Computed values

We ran RPBE//rev-vdW-DF2 on the reaction 3 RhCl(PF3)2(g) + 11/6 Si3H8(g) → Rh3Si4(s) + 6 PF3(g) + 3/2 SiCl2(g) + 22/3 H2(g) (remark: this method missed its lab check, putting depositions too far uphill) and found that its electronic reaction energy is -5.06 eV, its reaction free energy with each gas at 1 bar (200 °C) is -11.36 eV, its reaction free energy with each gas at 1 bar (300 °C) is -12.52 eV and its reaction free energy with each gas at 1 bar (400 °C) is -13.67 eV.
When Al on Si's site next to Al on Si's site in diamond cubic Si in Fd-3m (charge -1, spin 1/2, about D3d symmetry, nucleus: Si with 4 Si at 2.35 to 2.36 Å, 7.59 Å from the atom with the most spin, mean of 6 alike) is calculated with PBEsol on HSE06 geometries (remark: the isotropic part lacks core polarization), the isotropic ²⁹Si hyperfine coupling a is -2.74 MHz and the axial ²⁹Si hyperfine coupling b (A∥ = a + 2b) is -1.05 MHz.
When MeSO3H adsorbed on bare TiN(100) (coverage 0.86 per nm², reacted: split into CH3SO2 (on Ti) and OH (on Ti), 1 S-O bond opened) is calculated with vdW-DF2 (remark: the same calculation in r2SCAN+rVV10 missed its lab check; other products may be lower), the reactive adsorption energy from the gas (negative if exothermic) is -4.44 eV.
When a Zn atom (neighbours O at 1.89, 1.90, 1.95 and 2.27 Å; nearest metal Zn at 2.97 Å; 2.9 Å from the defect) at interstitial H (charge +1; as a hydroxyl; nearest metals Ga at 2.4 Å, Zn at 2.5 Å, Zn at 2.6 Å, In at 2.9 Å and Zn at 2.9 Å) in melt-quenched amorphous InGaZnO₄ (quench rate 270 K/ps) is calculated with LAK on r²SCAN geometries (remark: such values missed their lab check; a learned potential made the glass; includes a lasting rearrangement of the glass), the quadrupole coupling C_Q of ⁶⁷Zn is 41.2 MHz and the field-gradient asymmetry η is 0.39.
When the gas-phase dissociative electron attachment e⁻ + AlH2(SiMe3) → AlH2⁻ + SiMe3 is calculated with ωB97M-V//ωB97X-D3(BJ) (remark: not checked against measurements), the thermochemical threshold energy at 0 K is 1.88 eV.
We ran B2GP-PLYP-D3(BJ)//ωB97X-D3(BJ) on the gas-phase ion-pair formation e⁻ + SiEt → Si⁻ + C2H5⁺ + e⁻ (remark: not checked against measurements) and found that its thermochemical threshold energy at 0 K is 9.57 eV.
We ran a collision-limit estimate on r²SCAN-D4//PBE0-D3(BJ) on the gas-phase reaction AlCl(OiPr)2 → AlCl(OiPr) + OiPr (remark: not checked against measurements) and found that its log10 of an upper bound on the high-pressure rate constant in s⁻¹ (200 °C) is -29.7, its log10 of an upper bound on the high-pressure rate constant in s⁻¹ (300 °C) is -20.9 and its log10 of an upper bound on the high-pressure rate constant in s⁻¹ (400 °C) is -14.8.
When the band of the Si-F stretch of F bonded to Si (mixed with the motion of the slab's own bonds; 8 modes per cell) on α-cristobalite SiO2(101) with 4.9 F per nm² (cell covering 1.6 square nanometres) is calculated with rev-vdW-DF2 (remark: not checked against measurements), the infrared intensity (per cell, field normal to the surface) is 540 km/mol.